DFT results

formula, symmetry, system, method, remark, result
otherwise clean Si0.5Ge0.5(001) 2×1 surface, -, "reaction H* + H* → H2(g) (recombinative desorption) at neighbouring atoms of two dimers in one row (Si-H and Si-H), 2.46 nm² slab cell", transition-state theory on HSE06-D3(BJ)//r2SCAN+rVV10, r2SCAN+rVV10 missed its lab check on barriers; one random arrangement of the alloy, log10 of the rate constant of crossing the barrier in s⁻¹ (400 °C) -0.8; log10 of the rate constant of crossing the barrier in s⁻¹ (600 °C) 2.5; log10 of the rate constant of crossing the barrier in s⁻¹ (800 °C) 4.5; log10 of the rate constant of crossing the barrier in s⁻¹ (1000 °C) 5.9
NiSi, Pnma, "P hopping between interstitial positions, at rest P takes a site of Ni and pushes that atom out, at the highest saddle for diffusion within the (001) plane, P next to 4 Ni and 2 Si, host Ni displaced off the lattice sites", r2SCAN meta-GGA, "rough, from a coarse k-mesh", relaxation volume 20.6 Å³
wurtzite GaN, P63mc, "Al on Ga's site next to interstitial N, charge 0, spin 1/2, about C1 symmetry, nucleus: Ga with 4 N at 1.89 to 1.94 Å, 2.78 Å from the atom with the most spin", DD-PBE0 on HSE06 geometries, -, quadrupole coupling eQVzz/h of ⁶⁹Ga 14.7 MHz; net spin on the atom (in its Voronoi cell) 0.019 electrons
reaction of AlF3 with HI to form AlF2I and HF in the gas phase, -, -, ωB97X-D3(BJ), -, Al-F distance (reacting bond in the first reactant) 1.64 Å; Al-F Mayer bond order (reacting bond in the first reactant) 1.15; Hirshfeld charge on the Al in the first reactant 0.86 e; H-I distance (reacting bond in the second reactant) 1.61 Å; H-I Mayer bond order (reacting bond in the second reactant) 0.99
α-cristobalite SiO2(101) with 4.9 single silanols per nm², -, "reaction O-MoCl4* + MeOH → O-MoCl3(OMe)* + HCl (co-reactant's ligand exchange; following O-H* + MoCl5 → O-MoCl4* + HCl; the grafted Mo is bonded to one O of the surface), 1.63 nm² cell", transition-state theory on rev-vdW-DF2//r2SCAN+rVV10, r2SCAN+rVV10 missed its lab check on barriers; the products lie above the transition state; the saddle may be that of another motion, "log10 of the rate of crossing the barrier in s⁻¹ (from the gas at 1 Torr, per free site, 200 °C) 4.3; log10 of the rate of crossing the barrier in s⁻¹ (from the gas at 1 Torr, per free site, 300 °C) 3.6; log10 of the rate of crossing the barrier in s⁻¹ (from the gas at 1 Torr, per free site, 400 °C) 3.1; log10 of the rate constant of crossing the barrier in s⁻¹ (from the adsorbed state, 100 °C) 4.8; log10 of the rate constant of crossing the barrier in s⁻¹ (from the adsorbed state, 200 °C) 6.4; log10 of the rate constant of crossing the barrier in s⁻¹ (from the adsorbed state, 300 °C) 7.4"
O interstitial in 1:4:1 (In:Ga:Zn) amorphous In-Ga-Zn oxide, -, "at a site where it rests at charge 0 as a peroxide ion, with O bonded to In at 2.17 Å, In at 2.23 Å, and O bonded to Ga at 1.93 Å, Ga at 2.02 Å", HSE06 (relaxed in HSE06), "a learned potential made the glass; not checked against measurements, and a related check on crystals missed; the RPA puts such levels lower in energy; one site in one model", transition level below conduction band (0/-2) 1.14 eV
P21/c monoclinic phase of ZrO2 with In dopants at 6.25% of cation sites and charge-neutralizing O vacancies at 1.56% of sites, -, "σ = 0, single SQS configuration, Zr30In2O63", r2SCAN+rVV10, -, mean Born effective charge of In 3.56 e; mean Born effective charge of Zr 5.27 e; mean Born effective charge of O -2.62 e
aqueous [Ru(H2PO4)2(H2O)4]⁺, -, "octahedral, doublet, ligand bound by 2 phosphoryl O, protonated at phosphoryl O ×4; ligand, in any protonation state: phosphate", B3LYP-D4/C-PCM with no outer waters, -, shortest bond length from Ru to the ligand's phosphoryl O 1.996 Å; longest bond length from Ru to the ligand's phosphoryl O 2.022 Å; shortest bond length from Ru to water 2.065 Å; longest bond length from Ru to water 2.096 Å
InMe3 adsorbed on a free sheet of graphene, -, "intact molecule, surface coverage 0.77 nm^-2", rev-vdW-DF2//r2SCAN+rVV10, not checked against measurements, adsorption energy (negative if bound) -0.52 eV
gaseous AcOtBu, -, name: tert-butyl acetate, r2SCAN-D4//ωB97X-D3(BJ), this method's mean absolute error is over its lab check's limit, vertical ionization energy 9.42 eV
the aqueous cleavage of the Si-N bond of Si(OH)2F-NHSiH3 (a cluster model of silicon nitride) by water (helped by H3PO4), -, "3 further explicit waters, etchant at 1 mol/L, associative path", ωB97M-V/C-PCM//B3LYP-D4, this method missed its lab check, "Gibbs energy of the fourth transition state relative to the separated reactants (Si-N breaks, 25 °C) 22.2 kJ/mol; Gibbs energy of the product complex relative to the separated reactants (25 °C) -18.8 kJ/mol"
LaF3(0001), -, "reaction La* + F* + CH4(g) → La(CH3)* + HF(g) at a top La atom (originally bonded to 9 F), 1.33 nm² cell", RPBE//r2SCAN+rVV10, not checked against measurements, reaction energy of the ligand's uptake 3.09 eV
interstitial H near the interface of amorphous Al2O3 on amorphous In3GaZn2O8, -, "0.2 Å into the amorphous Al2O3 from interface 2, bonded to 1 O at charge +1, bonded to 1 Ga at charge -1", r2SCAN meta-GGA, one site in one model; one charge is only metastable; the same calculation in HSE06 missed its lab check, transition level above valence band of amorphous In3GaZn2O8 (+1/-1) 2.68 eV
the reaction NH3* → NH2* + H* on Si-terminated TaSi2(10-12), -, -, harmonic transition-state theory on RPBE//rev-vdW-DF2, -, "log10 of the forward rate constant in s⁻¹ (200 °C) 3.1; log10 of the forward rate constant in s⁻¹ (300 °C) 4.8; log10 of the forward rate constant in s⁻¹ (400 °C) 6.0; log10 of the backward rate constant in s⁻¹ (300 °C, per site at unit coverages) -0.1; log10 of the reaction probability per collision from the gas (300 °C) -8.1"
"Al0.83Sc0.17N in the flat-layer P6_3/mmc-type hexagonal structure (planarity imposed), 4.17% of cation sites occupied by In", -, "σ = 0, single SQS configuration, Al38Sc8In2N48", r2SCAN meta-GGA, not checked against measurements, lattice constant a 3.380 Å; lattice constant c 4.267 Å
H interstitial in 1:3:6 (In:Ga:Zn) amorphous In-Ga-Zn oxide, -, "charge -1, hydroxyl O bonded to Zn at 1.95, 2.00 and 2.22 Å, next O at 1.76 Å from H", r2SCAN meta-GGA, a learned potential made the glass; this method's wavenumbers just missed their lab check, harmonic O-H stretch wavenumber 3438 cm-1; O-H bond length 0.976 Å; Bader charge of H 0.60 e
perovskite LaScO3, -, "(110) film at 0% biaxial strain, space group P-1, pseudocubic axes a ≤ b, single domain at 0 K and fixed strain", DFT-LDA, not checked against measurements, lowest principal static permittivity 28.3; middle principal static permittivity 30.5; highest principal static permittivity 31.3
clean Ru(0001), -, "full inhibitor layer of diethyl sulfide (bound by Et2S → C2H5S* + C2H5*), in-plane cell area 1.57 nm², areal density of 2.5 molecules/nm²", r2SCAN+rVV10, this form may be reached only by further steps, diameter of the widest opening once the most weakly held molecule is removed 4.5 Å; fraction of the surface covered by the molecules' van der Waals spheres 0.87; diameter of the widest opening 1.4 Å; mean height of the molecules' top atoms above the surface 5.0 Å
monoclinic (P21/c) ZrO2 with Se on 1.56% of the anion sites, -, "no applied stress or strain, modeled with a Zr32O63Se cell", HSE06 hybrid DFT, not checked against measurements, shortest edge of the pseudocubic cell 5.160 Å; middle edge of the pseudocubic cell 5.245 Å; longest edge of the pseudocubic cell 5.292 Å
gaseous AlH(nPr)⁻, -, anion of: hydrido(propyl)aluminium, ωB97M-V//ωB97X-D3(BJ), -, ground-state spin multiplicity 1
reaction SiOCH(CH3)2* → CH3CH(CH3)O* + Si* on Si-terminated C54-TiSi2(111), -, -, RPBE//rev-vdW-DF2, not checked against measurements; the surface itself rearranges, reaction energy (each species adsorbed separately) 0.11 eV
gas-phase reaction Al(N(CH3)2)2(CH3) → Al(N(CH3)2)(CH3) + N(CH3)2, -, -, r2SCAN+rVV10//PBE0-D3(BJ), not checked against measurements, reaction enthalpy at 298 K 351.7 kJ/mol
gaseous Sn(tBu)⁻, -, "triplet, anion of: (tert-butyl)tin", ωB97X-D3(BJ), -, Hirshfeld charge on the Sn atom -0.54 e; Hirshfeld charge on the tert-butyl ligand -0.46 e; Hirshfeld spin population on the Sn atom 1.77; Hirshfeld spin population on the tert-butyl ligand 0.23
"hydroxyl-terminated α-Al2O3(0001), 15.3 bridging OH per nm²", -, "reaction O-H* + O-GaEt2* → (O)2GaEt* + C2H6 (later ligand exchange; following O-H* + GaEt3 → O-GaEt2* + C2H6; the grafted Ga is bonded to one O and one OH of the surface), 1.37 nm² slab cell", HSE06-D3(BJ)//r2SCAN+rVV10, not checked against measurements, "reaction energy (to the separated products) -0.23 eV; reaction energy (to the separated products, at the best site found) -0.78 eV; reaction energy (to the adsorbed products, before desorption) -0.57 eV; desorption energy of the gaseous product 0.34 eV"
an As vacancy near the interface of Al2O3 on cation-terminated In0.5Ga0.5As(001), -, "7.9 Å into the In0.5Ga0.5As from interface 2, the lower cation-terminated (001) face of In0.5Ga0.5As against Al2O3, at a site bonded to 2 Ga + 2 In", r2SCAN meta-GGA, one site in one model; one charge is only metastable; the defect moves or rebonds away from this site; includes a wider rearrangement of the stack; not converged with the cell's size; the same calculation in HSE06 missed its lab check, transition level above valence band of In0.5Ga0.5As (-2/-3) 0.74 eV
reaction Ti(N(CH3)2)2(NH2)(Cp)* → Ti(N(CH3)2)2Cp(NH)* + H* on N/Ti-terminated TiN(100), -, -, harmonic transition-state theory on rev-vdW-DF2, this method missed its lab check on barriers, "log10 of the forward rate constant in s⁻¹ (200 °C) 2.4; log10 of the forward rate constant in s⁻¹ (300 °C) 4.3; log10 of the forward rate constant in s⁻¹ (400 °C) 5.6; log10 of the backward rate constant in s⁻¹ (300 °C, per site at unit coverages) 6.3"
*CH3N(C)CHCN(CH2)CH3 → *CH3N(C)CHCN(CH)CH3 + *H over Co(0001), -, -, rev-vdW-DF2, -, C-H distance in the transition state (breaking bond) 1.62 Å; magnitude of the transition state's imaginary frequency (rigid slab) 787 cm-1; net Bader charge on the adsorbate in the transition state -1.02 e; zero-point correction to the forward barrier -0.15 eV
"near-interfacial V_O in an amorphous Al2O3/InGaZn4O7 bilayer, both layers amorphous", -, "z = 1.0 Å into a-InGaZn4O7 (z = 0 at interface 1), bonding neighbors: 1 Al, 2 Ga, 1 Zn, EF = 0 at the a-InGaZn4O7 VBM, O2 molecules as chemical potential reference", HISS, one site in one model; not converged with the cell's size; a lower structure may be missing; not checked against measurements, formation energy (charge +2) -1.64 eV
Si(100)(2×1) with two F atoms per dimer (one on each Si), -, "etch step (*Si)SiF3 + H2O(g) → *SiH + SiF3(OH)(g) (H2O breaking the last Si-Si back bond; once the site has reacted with 2 F2), periodic slab with a lateral area of 1.18 nm²", rev-vdW-DF2//r2SCAN+rVV10, not checked against measurements; may include the relief of strain in an etched pit, "reaction energy (from the separated reactants to the separated products) -1.07 eV; reaction energy (from the separated reactants to the adsorbed products, before desorption) -1.51 eV; desorption energy of the gaseous product 0.44 eV"
ScCl3 + AlI3 → ScCl2I + AlClI2 (gas-phase ligand exchange), -, -, collision-limit rate theory on r2SCAN-D4//ωB97X-D3(BJ), "not checked against measurements; no saddle was found, and the real rate may be far lower; one step's saddle wasn't found in DFT; the pair may be trapped as a complex", "log10 of an upper bound on the rate constant in cm³ molecule⁻¹ s⁻¹ (100 °C, high-pressure limit) -9.7; log10 of an upper bound on the rate constant in cm³ molecule⁻¹ s⁻¹ (200 °C, high-pressure limit) -9.7; log10 of an upper bound on the rate constant in cm³ molecule⁻¹ s⁻¹ (300 °C, high-pressure limit) -9.6; log10 of an upper bound on the rate constant in cm³ molecule⁻¹ s⁻¹ (400 °C, high-pressure limit) -9.6"
amorphous In-Zn oxide (In:Zn = 1:1), -, "O atom (bonded to 1 In and 3 Zn at 1.88 to 2.25 Å), defect-free, quenched sample 4", r2SCAN meta-GGA, such values missed their lab check; a learned potential made the glass, quadrupole coupling C_Q of ¹⁷O -2.03 MHz; field-gradient asymmetry η 0.50
gaseous MnOBr2, -, name: dibromooxomanganese, ωB97M-V//ωB97X-D3(BJ), -, ground-state spin multiplicity 4